Simulation summary

## AlB3N2P2 in Pmm2, no. 25
PBE+D3(BJ) results
unit-cell parameter a: 3.050 Å
lattice parameter b: 6.224 Å
lattice parameter c: 5.336 Å
mass per unit volume: 2.449 g/cm3
nearest-neighbor distance averaged over all atoms: 1.605 Å

## Na4I3Cl in Pm-3m
PET-MAD-S 1.6+D3(BJ) (machine-learned potential) results
polycrystalline longitudinal sound velocity: 3.303 km s⁻¹
transverse acoustic velocity vT in polycrystalline form: 1.938 km s⁻¹
elastic-constant Debye temperature TD: 206.3 K

## Cs2LiLaF6 in Fm-3m, no. 225
PBEsol results
calculated direct band gap: 6.798 eV

## Na2Zn in I4/mcm
PBE results
calculated band gap: 0.00 eV

## Ba2SrTi3O9 in Cmmm, no. 65
rigid-ion Morse (force field) results
lowest zone-center optical phonon frequency (negative if imaginary): 91.31 cm⁻¹

## C15 NaAu2, at 10 GPa
LDA (VWN) results
remark: doubtful
D(E) averaged from about 0.2 eV below to about 0.2 eV above EF: 0.211 states/eV per atom

## IrRu3O8 in Cmmm, no. 65
GFN1-xTB (tight binding) results
incompressibility: 172 GPa

## SnSi3 in R3m, +1.5% biaxial strain in the (0001) plane
PBEsol results
calculated band gap: 0.18 eV

## In2Al2AsSb3 in R3m, no. 160
PET-OMAD-S (machine-learned potential) results
average volume per atom: 30.1 Å³/atom

## PbGeO2 in P4mm, no. 99
LDA results
average volume per atom: 15.4 Å³/atom

## SnBiInTe4 in R3m, no. 160
rev-vdW-DF2 results
mass per unit volume: 6.903 g/cm3
nearest-neighbor distance averaged over all atoms: 3.066 Å
unit-cell parameter a: 4.399 Å
lattice parameter c: 41.02 Å
avg. NN distance at the In site (6 neighbors): 3.062 Å

## CoAgCu2Al6 in P3m1, no. 156, +1.6% uniaxial strain along [0001]
PBEsol results
avg. transverse strain εT: -0.289 %